Within ωB97X-D3(BJ), gaseous HfI (name: hafnium monoiodide) is found to have a distance between the hafnium and iodine atoms of 2.644 Å.
atomic F adsorbed on bare zinc-blende ZnS(110) (surface concentration 0.82E14 cm-2) was studied in rev-vdW-DF2//r2SCAN+rVV10 (remark: the same calculation in r2SCAN+rVV10 missed its lab check; a bond of the surface opens), where its adsorption energy, negative when adsorption is favourable equals -2.96 eV and its adsorption energy referenced to half a gas-phase F₂ molecule equals -1.79 eV.
Within r2SCAN+rVV10, calcium- and tin-codoped wurtzite GaN, with 12.5% and 12.5% of cation sites occupied, respectively (stress-free, Ga₃₆Ca₆Sn₆N₄₈ SQS supercell, one configuration) is found to have a mean Z* of N normal to the c axis of -2.69 e and an average Born effective charge of N along the c axis of -2.79 e.
Within rev-vdW-DF2, the fragmentation of adsorbed CHNH₂ into NH₂ and CH adspecies on Si-terminated NbSi₂(10-12) (remark: this method missed its lab check; the surface itself rearranges) is found to have an activation barrier relative to the adsorbed reactant of 0.95 eV.
cyclo[C(CH₂CH₃)(O)CHCHCHCHCH](ads) + O(ads) → cyclo[C(CH₂CH₃)(O)CHCCHCHCH](ads) + OH(ads) on Ru(0001) was studied in RPBE//rev-vdW-DF2, where its activation energy E_a (reference: reactants adsorbed separately) equals 1.79 eV.
An In atom (bonded to 6 O; 2.55 Å from the defect) at interstitial H (charge -1; as a hydroxyl; nearest metals Zn at 2.1 Å, In at 2.5 Å, In at 2.5 Å, In at 2.6 Å and In at 3.2 Å) in amorphous In-Zn oxide (In:Zn = 5:1) was studied in HSE06 on r2SCAN geometries (remark: such values missed their lab check, which had only other elements; a learned potential made the glass; it may ionize in a larger cell; metals trap two of the electrons, and in HSE06 such forms are almost never as stable as charge +1), where its ¹¹⁵In quadrupolar coupling constant C_Q equals 332 MHz.
electron-impact cracking of NbF₅(OH₂) gas to NbF₄(OH₂)⁺ + F + 2e⁻ was studied in ωB97M-V//ωB97X-D3(BJ) (remark: not checked against measurements), where its reaction threshold energy from thermochemistry at 0 K equals 12.68 eV.
Within transition-state theory on ωB97M-V//r2SCAN+rVV10, the reaction O-H* + Hf(NEtMe)4 → O-Hf(NEtMe)3* + HNEtMe (Hf(NEtMe)4 = tetrakis(ethylmethylamido)hafnium) at a full inhibitor layer of butylphosphonic acid (bound by BuPO3H2 + OH* → PC4H10O3* + H2O; 3.3 per nm²) on amorphous HfO₂ film surface with an areal OH density of 6.7/nm² (in-plane cell area 1.19 nm², pressure of the gas 10 Pa) (remark: not checked against measurements; a structure isn't fully relaxed; from a constrained structure, not a true saddle; one patch of a glass that a learned potential made; other bonds change too; the final products' energy is unknown; with estimated vibrations) is found to have a log10 of the net turnover frequency in s⁻¹ at 150 °C, neglecting competing reactions of -46.7, a log10 of the net turnover frequency in s⁻¹ at 250 °C, neglecting competing reactions of -39.2 and a log10 of the net turnover frequency in s⁻¹ at 350 °C, neglecting competing reactions of -34.1.